Crystal & Symmetry & System & Theory & Remark & Result \\
\hline
(100) MoAgLiO4 surface & I-4, no. 82 & film thickness 7.6 Å & HSEsol & - & CBM depth below vacuum 3.71 eV \\
ScZn2BiO6 & R3 & In substituting for Zn (site 2 of 2), 1 in 8 & HSE06 & doubtful: it includes the strain energy of another functional's geometry & substitution energy E_sub 0.36 eV \\
NiCo7Ti & Imm2, no. 44 & - & PBEsol & - & cell volume per atom 10.7 Å³/atom \\
(11-20) In4N3As surface & P3m1, no. 156 & film thickness 9.2 Å & r2SCAN & - & mean nearest-neighbour distance 2.184 Å; film thickness t from the outermost nuclear positions 9.068 Å; minimum interatomic distance 2.048 Å \\
HfTa3C3 & R3m & Ti substituting for Ta (site 3 of 3), 1 in 12 & BEEF-vdW & - & near-Fermi-level density of states (DOS, window half-width ≈ 0.4 eV) 0.433 states/eV per atom \\
VMoAs4 & Cm & - & PET-OMat-S (machine-learned potential) & - & Hill shear modulus 82.30 GPa; modulus of elasticity (Hill average) 200.3 GPa; Poisson's ratio (Hill) 0.217; polycrystalline longitudinal elastic wave velocity vl 5.550 km/s; polycrystalline transverse sound velocity 3.336 km/s; Debye temperature derived from elastic moduli 429.7 K \\
Ti2Rh6B & Fm-3m & (111) surface, 4.5 Å film & r2SCAN+rVV10 & - & surface energy γ 2.72 J/m2 \\
(100) AlInSr6 surface & I4/mmm, no. 139 & film thickness 14.3 Å & r2SCAN & doubtful & near-Fermi-level density of states (DOS, window half-width ≈ 0.2 eV) 0.786 states/eV per atom \\